{"formula": "Ag₂SnTe₂Se", "sg": "Cmc2₁, no. 36", "case": "(100) facet, terminated by Te over Ag, from the bulk band edges", "xc": "r²SCAN+rVV10", "EA [eV]": 4.88}
{"formula": "β-Si₃N₄", "case": "Ar hopping between interstitial positions, neutral", "xc": "RPA+ on HSE06's orbitals", "remark": "this method missed its lab check", "migration energy barrier in the [0 0 1] direction [eV]": 0.05}
{"formula": "Cs₃IO₅", "sg": "Cmcm, no. 63", "case": "O monovacancy, site 8g at 0.19 0.75 0.25", "xc": "DD-RSH-CAM", "remark": "further charges may be stable", "(2+/+) defect level above the top of the valence band [eV]": 2.26, "(2+/+) defect level below the bottom of the conduction band [eV]": 4.31, "(+/0) defect level above the top of the valence band [eV]": 3.44, "(+/0) defect level below the bottom of the conduction band [eV]": 3.13}
{"formula": "SrBi₂O₄", "sg": "C2/m, no. 12", "case": "Pb on the Bi site, site 4i at 0.42 0 0.73", "xc": "r²SCAN+rVV10 with HSE06 band edges", "(+/0) defect level above the top of the valence band [eV]": 1.19, "(+/0) defect level below the bottom of the conduction band [eV]": 2.54, "(0/-) defect level above the top of the valence band [eV]": 1.21, "(0/-) defect level below the bottom of the conduction band [eV]": 2.52}